* ordered Pd2AgAl0.5Ga0.5 (space group No. 47), 1 + 1 superlattice: r²SCAN average distance from Al to its 12 nearest neighbors 2.690 Å